Calculated properties

[vdW-DF2] Ba12Sr3P2Te13 (Fmm2), close pair (remark: doubtful: the moment doesn't fit the electron count, so bands are partly filled on this k-mesh): net spin magnetic moment per cell = 1.881 μ_B, largest single-site spin moment (m_max) = 0.314 μ_B
[DFT-PBEsol] orthorhombic Rb2Ag2HfS4 (rubidium silver hafnium sulfide) (C222), hafnium-site antimony (Sb_Hf), 1 in 4: net spin magnetic moment per cell = 1 μ_B, largest single-site spin moment (m_max) = 0.150 μ_B
[DFT-PBEsol] Ba2BiNbO6 (R3), neutral Ba vacancy (site 1 of 2), 30-atom cell (remark: doubtful): net spin magnetic moment per cell = 0.249 μ_B, largest single-site spin moment (m_max) = 0.083 μ_B
[r2SCAN+rVV10] tetragonal BaCu4FeLa4O13 (P4/m), neutral oxygen vacancy (V_O) (next to 2 Fe), 46-atom cell (remark: doubtful): net spin magnetic moment per cell = 6.81 μ_B
[r2SCAN+D4] monoclinic Cd4HgS3Te2 (Cm), tellurium-site antimony (Sb_Te) (site 1 of 2), 1 in 6 (remark: doubtful): net spin magnetic moment per cell = 0.000 μ_B, largest single-site spin moment (m_max) = 0.000 μ_B
[BEEF-vdW] KP2BiSe6 (P21), Sn substituting for Bi, 1 in 4: net spin magnetic moment per cell = 0.999 μ_B, largest single-site spin moment (m_max) = 0.145 μ_B
[DFT-PBEsol] Ti2Pt2InSb (I-42d), neutral Ti-on-Pt antisite, 24-atom cell: net spin magnetic moment per cell = 3.99 μ_B, largest single-site spin moment (m_max) = 1.163 μ_B
[r2SCAN+rVV10] Tl3TiOF5 (P1), Nb substituting for Ti, 1 in 4: net spin magnetic moment per cell = 1 μ_B, largest single-site spin moment (m_max) = 0.478 μ_B